Simulation summary

crystal, method, incompressibility [GPa]
Tb₂Hf₂O₇ pyrochlore, r2SCAN meta-GGA, 186